Computed values

NiPtO2(OH)2 [Fdd2] by r2SCAN+U -> formation energy from the elements -1.05 eV/atom
La$_{4}$Ti$_{3}$O$_{12}$ [R$\bar{3}$, #148] by DFT-PBE -> formation energy from the elements -3.32 eV/atom
ZrPSe [P4/nmm, #129] by DFT-r2SCAN -> formation energy from the elements -1.31 eV/atom
SbSBr [R$\bar{3}$m, #166] by rev-vdW-DF2 -> formation energy from the elements -0.42 eV/atom
SrEuZr$_{2}$O$_{6}$ [Cmmm, #65] by DFT-r2SCAN -> formation energy from the elements -3.55 eV/atom
Sr$_{2}$ThO$_{4}$ [Pbam, #55] by DFT-r2SCAN -> formation energy from the elements -3.47 eV/atom
Pd$_{3}$Sb [Fm$\bar{3}$m, #225] by DFT-r2SCAN -> formation energy from the elements -0.37 eV/atom
ScGeTe [P4/nmm] by DFT-r2SCAN -> formation energy from the elements -0.86 eV/atom
CaGeIrO$_{5}$ [C2/c, #15] by DFT-r2SCAN -> formation energy from the elements -1.89 eV/atom
RbIO$_{4}$ [I4$_{1}$/amd, #141] by DFT-r2SCAN -> formation energy from the elements -0.70 eV/atom
Eu$_{2}$TiO$_{4}$ [I4/mmm, #139] by DFT-PBE -> formation energy from the elements -3.07 eV/atom
La2Mn2O3Se2 [I4/mmm] by DFT-r2SCAN -> formation energy from the elements -2.54 eV/atom
Pb3Bi [P-6m2] by DFT-r2SCAN -> formation energy from the elements 0.06 eV/atom
Sc2CO [R-3m] by r2SCAN+rVV10 -> formation energy from the elements -2.17 eV/atom
NaLi2F3 [P-3m1] by DFT-r2SCAN -> formation energy from the elements -3.06 eV/atom
KTcF6 [P42/mcm] by r2SCAN+rVV10 -> formation energy from the elements -2.61 eV/atom
Ra$_{3}$As$_{2}$S$_{8}$ [C2/c, #15] by r2SCAN+rVV10 -> formation energy from the elements -1.30 eV/atom
NaIn$_{5}$Se$_{5}$S$_{3}$ [Cm, #8] by r2SCAN+rVV10 -> formation energy from the elements -0.77 eV/atom
Dy$_{2}$ScS$_{3}$ [I4/mmm, #139] by DFT-r2SCAN -> formation energy from the elements -2.19 eV/atom
LuAcO$_{3}$ [Pnma, #62] by DFT-r2SCAN -> formation energy from the elements -3.77 eV/atom
K$_{2}$OsSnH$_{6}$ [Fm$\bar{3}$m, #225] by DFT-r2SCAN -> formation energy from the elements -0.01 eV/atom
WMoCl$_{6}$ [Fm$\bar{3}$m, #225] by r2SCAN+rVV10 -> formation energy from the elements -0.82 eV/atom
rocksalt NiO by r2SCAN+U -> formation energy from the elements -1.23 eV/atom [lab value: formation enthalpy -240.6 kJ/mol (298 K, composition NiO1.005)]
TaCoOsBe [F$\bar{4}$3m, #216] by DFT-r2SCAN -> formation energy from the elements -0.23 eV/atom
BaMg4Si3 [P4/mmm] by DFT-PBE -> formation energy from the elements -0.29 eV/atom
SrMg$_{2}$(PO$_{4}$)$_{2}$ [P$\bar{3}$, #147] by DFT-r2SCAN -> formation energy from the elements -2.93 eV/atom
BaTe$_{3}$ [P$\bar{4}$2$_{1}$m, #113] by DFT-r2SCAN -> formation energy from the elements -1.07 eV/atom
Nb3Sb [Pm-3n] by DFT-PBE -> formation energy from the elements -0.29 eV/atom
RbTl4Br5 [Immm] by rev-vdW-DF2 -> formation energy from the elements -1.04 eV/atom
La$_{2}$NiZnPb$_{2}$ [P3m1, #156] by DFT-r2SCAN -> formation energy from the elements -0.56 eV/atom
Ca$_{2}$MnFeSn$_{2}$ [P4/nmm, #129] by DFT-r2SCAN -> formation energy from the elements -0.41 eV/atom
FeIrCl$_{6}$ [P$\bar{3}$1m, #162] by r2SCAN+U+rVV10 -> formation energy from the elements -0.83 eV/atom